Computed values

formula  symmetry  case  theory  remark  result
pristine β-Si3N4(0001)  -  C atom (bonded to 2 F and C) of intact adsorbed hexafluorobutadiene, coverage 0.67 per nm²  PBEsol ΔSCF on r²SCAN+rVV10 geometries  not checked against measurements; the surface is metastable, as it has a lower form; at best metastable, as a reacted form is lower; less sure, as electrons probably drifted into a level that the hole pulls down  C 1s core-level shift with respect to C bound to 2 F and another C in gaseous C4F6 0.27 eV
a-In–Ga–Zn–O with cation ratio In:Ga:Zn = 5:1:3  -  Zn atom (bonded to 4 O; 3.14 Å from the defect) at an O vacancy holding two H (charge 0; as two H on metals; the missing O was bonded to 2 In, 1 Ga and 1 Zn; nearest metals Zn at 2.1 Å, Ga at 2.1 Å, In at 2.2 Å, In at 2.3 Å and In at 3.4 Å)  LAK on r²SCAN geometries  such values missed their lab check; a learned potential made the glass; the sign means little, as η is near 1  ⁶⁷Zn C_Q -29.5 MHz
S adatom on the Si-terminated NbSi2(10-12) surface  -  1.0 S atoms/nm², most stable site  RPBE on rescaled rev-vdW-DF2 geometries  the same calculation in rev-vdW-DF2 missed its lab check on pure metals  energy change on adsorbing one sulfur atom from gaseous H2S, leaving H2 in the gas phase (negative if energy is released) -1.66 eV
CaO  #225  in tension along [110], other stresses relaxed  RPBE  -  σ_true (tension, ε = 15%) 16.0 GPa
sphalerite TeZn  -  point defect Sb_Zn, net spin 0 μB at charge +1 and 1 μB at charge 0  DD-r²SCAN  -  configuration-coordinate difference ΔQ between the q = +1 and q = 0 equilibrium geometries 11.05 amu^½ Å; ΔR_max between charge states +1 and 0 0.84 Å
α-cristobalite SiO2(101) with 4.9 single silanols per nm²  -  C atom (in a molecule with no bond to the surface; bonded to O and 3 C) of intact adsorbed tBuOH, coverage 0.61 per nm²  PBEsol ΔSCF on r²SCAN+rVV10 geometries  not checked against measurements  core-level C 1s binding-energy shift (relative to C bonded to O and 3 C in gaseous tBuOH) 0.23 eV
reaction Ti(N(CH3)2)3Cp(g) + 6 H2(g) → Ti(s) + 3 HCN(g) + 8 CH4(g)  -  -  CCSD(T) with measured sublimation enthalpies  -  enthalpy of reaction at 298 K -0.51 eV
Ga-site vacancy with 2 H atoms added, near the interface of Al2SiO5 on (0001) GaN  -  3.5 Å into the GaN from interface 1, the Ga face, (0001), of GaN against Al2SiO5  DFT (r2SCAN)  one site in one model; the defect moves or rebonds away from this site; includes a wider rearrangement of the stack; an unsure charge correction; not checked against measurements  binding energy (positive if bound) relative to 2 separate atoms of interstitial H 5.1 Å into the GaN (Fermi level at the VBM of GaN) 2.73 eV
pristine Ir(111) slab  -  band of the symmetric C-H stretch of CH2 bonded to C and Zn (one mode per cell) at the reacting site before the step ZnEt* → Zn* + Et* (earlier: ZnEt2 dissociates at its bond to Et), 1.0 nm² cell  r²SCAN+rVV10  -  mean bond length ⟨r⟩ of the stretching bonds 1.095 Å
RuSi  #221  Os impurity, rich limits set by the pure elements or spontaneous vacancies, ignoring other compounds  DFT (r2SCAN)  not checked against measurements  equilibrium activation energy for diffusion by the interstitial mechanism, relative to its most stable site (Ru-rich limit) 9.30 eV; equilibrium activation energy for diffusion by the interstitial mechanism, relative to its most stable site (Si-rich limit) 9.57 eV
monoclinic HfO2  P21/c  Zr on Hf's site next to Zr on Hf's site, charge 0, atom: Zr with 7 O at 2.05 to 2.26 Å, part of the defect  HSE06 ΔSCF on r²SCAN geometries  such values missed their lab check, which had only other elements  Zr 3d BE shift referenced to the zirconium-on-hafnium defect with charge 0 0.00 eV
Si/Ti-terminated C54-TiSi2(131) with one Si atom 4.6 Å below the surface replaced by Mg  -  axes a < b < c  r²SCAN+rVV10 on rescaled rev-vdW-DF2 geometries  the same calculation in rev-vdW-DF2 missed its lab check on pure metals  E_sub (Mg replacing Si, solid Mg and Si as references) 1.60 eV
thermal ALD of Pt on Pt(111) using PtF6 and (CH3)3CNH2  -  doses: 10 Pa for 2 s then 100 Pa for 10 s, with 5 s purges  a mean-field microkinetic model on rev-vdW-DF2 (worse than guessing on published processes)  this model missed its lab check; no growth of Pt, with solid C favoured; that may be false, as this functional puts deposition too far uphill; not yet steady  net GPC (Pt, 400 °C) -0.074 atoms/nm²
rhombohedral perovskite AlLaO3  -  Hf_Al-Si_Al, charge +2, C1 symmetry  DFT (r2SCAN)  -  average Si–O bond length over 6 bonds to the defect Si 1.806 Å; net spin magnetic moment 0 Bohr magnetons
gas-phase abstraction Rh(MeCp)(chd) + F → Rh(cyclo[CH2CHCHCHCHCH])(MeCp) + HF  -  chd: 1,3-cyclohexadiene  transition-state theory with Eckart tunneling on PBE0-D3(BJ)//ωB97X-D3(BJ)  not checked against measurements; in ωB97M-V at 300 °C it's limited by collisions, so only an upper bound; overstated, as the saddle lies below the reactants  log₁₀ of the second-order rate constant (cm³ molecule⁻¹ s⁻¹) in the infinite-pressure limit at 100 °C -9.3; log₁₀ of the second-order rate constant (cm³ molecule⁻¹ s⁻¹) in the infinite-pressure limit at 200 °C -9.2; log₁₀ of the second-order rate constant (cm³ molecule⁻¹ s⁻¹) in the infinite-pressure limit at 300 °C -9.2; log₁₀ of the second-order rate constant (cm³ molecule⁻¹ s⁻¹) in the infinite-pressure limit at 400 °C -9.2
Al2Cu  #140  pair of substitutional manganese (replacing copper) and interstitial oxygen atoms, θ phase structure, 96-site supercell, 5.69 Å apart, sharing no host neighbours, O beside 4 Al  RPBE on rescaled r²SCAN geometries  not checked against measurements; the functionals find different magnetic states  Eb (positive if bound) -0.014 eV
tetragonal GeO2  -  point defect Cu_Ge, net spin 2 μB at charge -1 and 1 μB at charge -2  DD-r²SCAN  such values missed their lab check  emission bandwidth at 0 K for electron capture by a center of charge -1 0.62 eV; 0 K emission peak width (FWHM) for capture of a VBM hole by the -2 charge state 0.60 eV
w-AlN  -  point defect Pd_Al, charge -2, spin 1/2, about Cs symmetry, nucleus: Al with 4 N at 1.81 to 1.91 Å, 3.2 Å from the atom with the most spin  DD-PBE0 on HSE06 geometries  -  ²⁷Al quadrupolar coupling constant -6.47 MHz; net unpaired spin inside the atomic Voronoi polyhedron 0.002 electrons
gaseous Mo(CO)3(PF3)  -  name: tricarbonyl(trifluorophosphine)molybdenum  G0W0@ωB97X-D3(BJ)//ωB97X-D3(BJ)  not checked against measurements  IE of occupied level 1, numbered from the top with degenerate levels merged 8.3 eV; IE of occupied level 2, numbered from the top with degenerate levels merged 8.5 eV; IE of occupied level 3, numbered from the top with degenerate levels merged 12.4 eV; IE of occupied level 4, numbered from the top with degenerate levels merged 14.5 eV; IE of occupied level 5, numbered from the top with degenerate levels merged 15.1 eV; IE of occupied level 6, numbered from the top with degenerate levels merged 15.5 eV
Si0.5Ge0.5(100)-(2×1), one H per dimer atom, with 3.3 HCl nm⁻² adsorbed  -  1.23 nm² cell  r²SCAN+rVV10  a rebuilt layer, which a real surface needn't reach; from a provisional projection; one random arrangement of the alloy  mean ICOHP prior to modification of the retained back-bonds to Ge and Si neighbours, for surface Si later bound to 1 newly introduced H -5.39 eV; mean ICOHP of the unbroken Si–Ge and Si–Si backbonds after surface modification (surface Si bound to 1 of the added H atoms) -5.54 eV
Ge dangling bond backed by two Si and one Ge near the interface of SiO2 on relaxed Si0.5Ge0.5(001)  -  1.4 Å into the Si0.5Ge0.5 from interface 1, total charge 0, reaction: Ge• + HF → Ge-F + H  HISS  one path at one site in one model; the released atom ends up bonded, not free; not checked against measurements  relative energy of the initial state (zero: separated neutral dangling bond and HF gas molecule) -0.12 eV; ΔETS vs. DB⁰ + HF(g) 1.88 eV; energy of the final state with respect to the neutral dangling bond plus free HF 0.51 eV
metathesis reaction InH2Cl + AlH3 → InH3 + AlH2Cl in the gas phase  -  -  ωB97X-D3(BJ)  -  interatomic distance R(In-H) of the newly created bond in the first product 1.72 Å; MBO of the newly formed In–H bond in product 1 0.96; Hirshfeld charge of In in the first product 0.45 e; newly formed Al–Cl bond distance in product 2 2.10 Å; Mayer bond order between the newly bonded Al and Cl atoms in the second product 1.18; Hirshfeld partial charge q(Al) in the second product 0.52 e
antipolar orthorhombic (Pbca) HfO2 doped with 12.5 cat.% Al, charge-compensated by oxygen vacancies on 3.12% of the O sites  -  clamped to the polar phase's (111) plane at +2% biaxial strain, in its own lowest orientation, one quasi-random Hf28Al4O62 cell  r²SCAN+rVV10  not checked against measurements  shortest lattice parameter of the pseudocubic cell 4.994 Å; second-longest pseudocubic lattice parameter 5.083 Å; longest pseudocubic lattice parameter 5.221 Å
In2O3 with an amorphous structure  -  In atom (bonded to 5 O; 3.24 Å from the defect) at interstitial H (charge +1; as a hydroxyl; nearest metals In at 2.4 Å, In at 2.6 Å, In at 2.7 Å, In at 2.9 Å and In at 3.0 Å)  LAK on r²SCAN geometries  such values missed their lab check, which had only other elements; a learned potential made the glass  quadrupole coupling constant C_Q of ¹¹⁵In 195 MHz
gaseous AlCl2(NSi2H6)  -  name: dichloro(disilylamido)aluminium  G0W0@ωB97X-D3(BJ)//ωB97X-D3(BJ)  not checked against measurements  IE of occupied level 8, numbered from the top with degenerate levels merged 13.8 eV; IE of occupied level 9, numbered from the top with degenerate levels merged 14.1 eV; IE of occupied level 10, numbered from the top with degenerate levels merged 14.3 eV; IE of occupied level 11, numbered from the top with degenerate levels merged 15.6 eV; IE of occupied level 12, numbered from the top with degenerate levels merged 17.8 eV; IE of occupied level 13, numbered from the top with degenerate levels merged 18.6 eV
non-crystalline In-Zn oxide of metal composition In:Zn = 1:1  -  O atom (bonded to 2 In and 2 Zn; 2.88 Å from the defect) at interstitial H (charge -1; as H on metal; nearest metals Zn at 1.7 Å, In at 1.9 Å, Zn at 2.9 Å, Zn at 3.3 Å and Zn at 3.4 Å)  LAK on r²SCAN geometries  such values missed their lab check; a learned potential made the glass; usually not the lowest form at this charge; includes a lasting rearrangement of the glass  ¹⁷O C_Q -2.27 MHz
SiH2Cl adsorbed on Si-terminated tetragonal WSi2(112) precovered with 9.6 Si per nm²  -  1.24 nm² cell  r²SCAN+rVV10//rev-vdW-DF2  the same calculation in rev-vdW-DF2 missed its lab check on clean surfaces; the surface itself rearranges  formation energy relative to SiH4(g), HCl(g) and H2(g) -1.81 eV; shift in adsorption energy vs. the clean surface (positive if weaker) -0.01 eV
the aqueous cleavage of the B-O bond of B(OH)2-OSi(OH)3 (a cluster model of borosilicate glass) by HF2⁻  -  2 further explicit waters, etchant at 1 mol/L, associative path  r²SCAN-D4/SMD//B3LYP-D4  this method missed its lab check  ΔG‡ at 25 °C (maximum rise in G from the reactants or any prior minimum) 37.2 kJ mol⁻¹; log10(k_Eyring/s⁻¹) per bond at 25 °C with 1 mol/L etchant 6.3
amorphous In-Zn oxide (In:Zn = 1:3)  -  O vacancy holding one H (charge 0; with one electron trapped on metals)  LAK on r²SCAN geometries  not checked against measurements; a learned potential made the glass; such forms are almost never the stable ones; most sites may ionize in a larger cell; some sites aren't minima in HSE06  SD of the complete ESR hyperfine pattern from In, Ga and H (4-site average) 169.3 mT; total In, Ga and H hyperfine broadening of the ESR signal (1σ), lowest of 4 sites 12.5 mT; standard deviation σ of the entire electron paramagnetic resonance spectrum due to indium, gallium and hydrogen hyperfine splittings, largest of 4 sites 483.9 mT; 1σ spread of ΔB_rms for the full ESR pattern from In, Ga and H hyperfine splittings (4 sites) 213.2 mT
a-In–Ga–Zn–O with cation ratio In:Ga:Zn = 2:1:3  -  O atom (bonded to 1 In, 1 Ga and 2 Zn; 3.67 Å from the defect) at interstitial H (charge -1; as a hydroxyl; nearest metals Zn at 2.3 Å, In at 2.5 Å, Zn at 2.6 Å, In at 2.8 Å and In at 2.8 Å)  DFT (r2SCAN)  such values missed their lab check; a learned potential made the glass; it may ionize in a larger cell; metals trap two of the electrons, and in HSE06 such forms are almost never as stable as charge +1; the sign means little, as η is near 1  ¹⁷O C_Q 3.09 MHz; η (EFG) 0.93
Ge(111) surface with each topmost Ge atom bonded to one H atom  -  etch step (*Ge)2GeBr2 + HBr(g) → (*Ge)GeBr3 + *GeH (HBr breaking the Ge-Ge back bond; once the site has reacted with 1 HBr), 1.25 nm² cell  HSE06-D3(BJ)//r²SCAN+rVV10  r2SCAN+rVV10 missed its lab check on barriers  reaction barrier measured from the adsorbed initial state 1.84 eV; ΔETS vs. isolated reactants 1.51 eV; ΔE‡_rev 1.61 eV
wurtzite GaN  P63mc  Cd on Ga's site next to Si on Ga's site, charge +1, spin 1/2, about C1 symmetry, nucleus: Cd with 4 N at 2.13 to 2.27 Å, part of the defect, 2.27 Å from the atom with the most spin  r²SCAN on HSE06 geometries  -  net unpaired spin inside the atomic Voronoi polyhedron 0.036 electrons